First-principles data

compound, space group, theory, result
La2AgSn2, P4/mbm, r2SCAN, "optical dielectric constant (real part, 633 nm) 4.9; imaginary part of the relative permittivity at 633 nm 18"
Ni9Zn2Al, P4/mmm, r2SCAN, ρ × λ (worst axis) 12.3 ×10⁻¹⁶ Ω m²; current spin polarisation P 24 %
Mg3Ir4Si, I4/mmm, r2SCAN, bulk elastic modulus 191 GPa
CsRb2KV2O7, C2/m, r2SCAN, "5p orbital population per Cs atom (occupied states) 5.9; cesium 5p band centre (filled states only, valence band top at zero) -6.40 eV; 4p orbital population per Rb atom (occupied states) 6.0; rubidium 4p band centre (filled states only, valence band top at zero) -9.09 eV; 3p orbital population per K atom (occupied states) 6.0; potassium 3p band centre (filled states only, valence band top at zero) -11.81 eV"